DFT results

| Formula | Symmetry | System | Theory | Remark | Result | measured |
|---|---|---|---|---|---|---|
| rock-salt WC | - | - | DFT-PBEsol | - | electronic density of states near the Fermi level (within about 0.4 eV) 0.489 states/eV per atom | - |
| Hf<sub>2</sub>TiN<sub>3</sub> (1 0 0) | C2/m | film 19.9 angstroms in thickness | vdW-DF-cx | doubtful: it includes the strain energy of another functional's geometry | specific surface energy 2.06 J/m² | - |
| Nb<sub>4</sub>C<sub>3</sub>N<sub>2</sub> | C2/m | - | DFT-PBE | - | formation energy -0.51 eV atom⁻¹ | - |
| Hf<sub>3</sub>TiN<sub>4</sub> | P-1 | Mo-on-Hf substitution (site 2 of 2), +1.5% equibiaxial strain in (010) ∥ cubic {110}, replacing 1 in every 12 | DFT-r2SCAN | doubtful: it includes the strain energy of another functional's geometry | ΔE<sub>sub</sub> 3.10 eV | - |
| YSc<sub>2</sub>In<sub>2</sub>N<sub>5</sub> (0 1 0) | Imm2 | film 9.2 angstroms in thickness | PBEsol0 | - | ionization potential (IP) 4.81 eV | - |
| TiGeSi (1 1 0) | F222 | film 8.5 angstroms in thickness | DFT-PBEsol | - | calculated energy gap 0.00 eV | - |
| rhombohedral Sb<sub>2</sub>Se<sub>3</sub> | R-3m | - | PBE+D3(BJ) | - | formation energy -0.27 eV atom⁻¹ | Sb2Se3 (phase not stated): formation enthalpy = -133 kJ/mol, or -0.2757 eV/atom (298.15 K, derived from enthalpy of mixing at 935 K, liquid mixing calorimetry) |
| Mg<sub>5</sub>CdSe<sub>4</sub>S<sub>2</sub> | Cm | - | DFT-PBEsol | - | formation energy -1.16 eV atom⁻¹ | - |
| BaPbNb<sub>2</sub>O<sub>6</sub> | Fm-3m | neutral H interstitial, 30-atom supercell | DFT-PBEsol | - | largest displacement of a host atom 0.561 Å | - |
| BeZnSe<sub>2</sub> (1 1 0) | I-42d | film 5.8 angstroms in thickness | DFT-PBE | - | electron affinity 3.80 eV | - |
| Nb2VCN2 | Amm2 | - | DFT-r2SCAN | - | volume 10.3 A^3/atom | - |
| Ga<sub>4</sub>TeS<sub>3</sub> | P3m1 | - | PET-OMat-S+D3(BJ) (machine-learned potential) | - | volume 23.4 A^3/atom | - |
| NiBi2 | C2/m | (001) surface, 5.5 Å film | DFT-PBE | - | electronic density of states near the Fermi level (within about 0.2 eV) 0.510 states/eV per atom | - |
| BaZn<sub>2</sub>Sn<sub>2</sub> | - | (100) thin film, ≈7 Å thick, Ba → Rb substitution at the outermost Ba sites | DFT-PBEsol | - | work function φ 3.75 eV | - |
| Si<sub>2</sub>GeO<sub>6</sub> | C2 | - | HSE06+D3(BJ) | - | calculated energy gap 6.71 eV | - |
| rock-salt GeC | - | - | DFT-r2SCAN | - | electronic density of states near the Fermi level (within about 0.2 eV) 0.394 states/eV per atom; mean Fermi velocity ⟨v<sub>F</sub>⟩ 7.134 10⁵ m/s | - |